DFT results

At the ωB97X-D3(BJ) level, gaseous MoCl5(NiPr2)⁺ (doublet, rearranged, cation of: pentachloro(diisopropylamido)molybdenum) (remark: the ion is at best metastable) shows a Hirshfeld charge on the Mo atom of 0.67 e, a least positive Hirshfeld charge on one Cl atom of -0.12 e, a most positive Hirshfeld charge on one Cl atom of 0.21 e, a Hirshfeld spin population on the Mo atom of 0.76, a lowest Hirshfeld spin population on one Cl atom of -0.01 and a highest Hirshfeld spin population on one Cl atom of 0.10.